| crystal | space group | case | functional | strain energy [meV/atom] | mean biaxial stress (tension positive) [GPa] |
|---|---|---|---|---|---|
| trigonal Cd2 Hg1 S6 Zn3 | P3m1, No. 156 | -1% biaxial strain parallel to (10-10) | r2SCAN | 1.479 | -1.059 |